DFT results

Crystal, Symmetry, Theory, Remark, Pugh's ductility index (B/G), Longitudinal sound velocity vL [km s⁻¹], Transverse sound velocity [km s⁻¹], Mean sound velocity vm [km s⁻¹], θ_Debye [K], Amorphous limit of the lattice thermal conductivity [W m⁻¹ K⁻¹]
Rh₄CuGa₃, R3̄m, r2SCAN, "metallic, and in good metals electrons carry most of the heat", 2.43, 5.56, 2.86, 3.21, 403, 1.1
Mg₄Te₃Se, P4̄m2, r2SCAN+rVV10, -, 2.97, 4.02, 1.94, 2.18, 206, 0.44
FeNi₉Ga₂, P4/mmm, r2SCAN, "metallic, and in good metals electrons carry most of the heat", 2.07, 6.09, 3.30, 3.68, 493, 1.4
RbMnSb, P4/nmm, r2SCAN+rVV10, -, 1.77, 3.09, 1.75, 1.95, 185, 0.37
HfTiNi, Cmcm, r2SCAN, "metallic, and in good metals electrons carry most of the heat", 3.29, 4.53, 2.11, 2.37, 280, 0.76
CaCrCoP₂, I4̄m2, r2SCAN, "metallic, and in good metals electrons carry most of the heat", 1.39, 5.37, 3.26, 3.60, 426, 1.0
CuAl, Pmma, r2SCAN, "metallic, and in good metals electrons carry most of the heat", 1.93, 6.24, 3.45, 3.85, 487, 1.3
VRuRh, P6₃/mmc, r2SCAN, "metallic, and in good metals electrons carry most of the heat", 2.46, 6.39, 3.28, 3.68, 460, 1.3
ZnBeS₂, Pmc2₁, r2SCAN, -, 1.79, 6.66, 3.77, 4.19, 486, 1.2
V4AlC2Sb, P-6m2, r2SCAN, "metallic, and in good metals electrons carry most of the heat", 2.10, 6.60, 3.56, 3.98, 507, 1.4
Ca₄Ag₃Zn, Pmm2, r2SCAN, "metallic, and in good metals electrons carry most of the heat", 2.25, 3.72, 1.97, 2.20, 219, 0.48
Ba₂IrPd₃Sn₄, P4̄m2, r2SCAN, "metallic, and in good metals electrons carry most of the heat", 4.08, 3.46, 1.49, 1.68, 173, 0.43
La3RuBi, P63/mmc, r2SCAN+rVV10, "metallic, and in good metals electrons carry most of the heat", 2.18, 2.97, 1.58, 1.77, 170, 0.35
Ca₂Pt₂Zn₃, C2/m, r2SCAN, "metallic, and in good metals electrons carry most of the heat", 2.34, 3.64, 1.90, 2.13, 235, 0.57
Sc₂ZrNi₉, R3̄m, r2SCAN, "metallic, and in good metals electrons carry most of the heat", 2.32, 6.05, 3.16, 3.54, 450, 1.3
VWIr₆, P6̄m2, r2SCAN, "metallic, and in good metals electrons carry most of the heat", 1.75, 5.62, 3.20, 3.56, 438, 1.1